clean (111) surface of platinum, one impact of a neutral 14.3 eV Xe atom, incident at 45° from the normal, on a line that passes 0.88 Å from Pt at the top and 1.29 Å from Pt at the top, slab at 0 K, depths below the host's highest atom, negative above it by r²SCAN molecular dynamics (remark: one trajectory, not a mean) => instantaneous projectile kinetic energy (t = 1.3 fs) 14.37 eV, instantaneous projectile kinetic energy (t = 16.5 fs) 14.41 eV, instantaneous projectile kinetic energy (t = 30.6 fs) 14.41 eV, instantaneous projectile kinetic energy (t = 44.8 fs) 14.25 eV, instantaneous projectile kinetic energy (t = 59.1 fs) 13.66 eV, instantaneous projectile kinetic energy (t = 73.9 fs) 11.28 eV
bare W(100), one impact of a neutral 25 eV He atom, incident along the normal, on a line that passes 1.27 Å from W at the top and 1.01 Å from W 1.5 Å below the top, slab at 0 K, depths below the host's highest atom, negative above it by r²SCAN molecular dynamics (remark: one trajectory, not a mean) => instantaneous projectile kinetic energy (t = 0.4 fs) 24.96 eV, instantaneous projectile kinetic energy (t = 2.2 fs) 24.84 eV, instantaneous projectile kinetic energy (t = 4.1 fs) 24.55 eV, instantaneous projectile kinetic energy (t = 6 fs) 23.76 eV, instantaneous projectile kinetic energy (t = 8 fs) 20.71 eV, instantaneous projectile kinetic energy (t = 10.1 fs) 17.90 eV
p(2×2) asymmetric-dimer model of clean Si(100), one impact of a neutral 25 eV Cl atom, incident along the normal, aimed at a point 0.1 Å from the highest Si atom, on a line that passes 0.10 Å from Si at the top and 1.82 Å from Si 1.4 Å below the top, slab at 0 K, depths below the host's highest atom, negative above it by r²SCAN molecular dynamics (remark: one trajectory, not a mean) => instantaneous projectile kinetic energy (t = 64.4 fs) 0.55 eV, instantaneous projectile kinetic energy (t = 93.5 fs) 1.21 eV, instantaneous projectile kinetic energy (t = 169.3 fs) 0.16 eV, instantaneous projectile kinetic energy (t = 253.2 fs) 0.30 eV, instantaneous projectile kinetic energy (t = 295.9 fs) 0.26 eV, instantaneous projectile kinetic energy (t = 379.3 fs) 0.03 eV
fluorinated m-HfO2(-111) slab with F coverage of 18.3 nm⁻², one impact of a neutral 15 eV Ar atom, incident along the normal, on a line that passes 1.14 Å from F 1.0 Å above the top and 1.30 Å from Hf 0.5 Å below the top, slab at 0 K, at the moment of the greatest force on the projectile by r²SCAN molecular dynamics (remark: the total energy wasn't well conserved; one trajectory, not a mean) => E_kin of the projectile 9.61 eV